Compound & Space group & Case & Theory & Surface energy [J m⁻²] \\
\hline
rhombohedral TiTaC$_{2}$ (11$\bar{2}$0) & R$\bar{3}$m, #166 & 7.7-Å-thick slab & PET-OMAD-S (machine-learned potential) & 3.85 \\
rhombohedral Li$_{4}$Ag$_{2}$PbBi (11$\bar{2}$0) & R3m, #160 & 11.8-Å-thick slab & PBEsol & 0.64 \\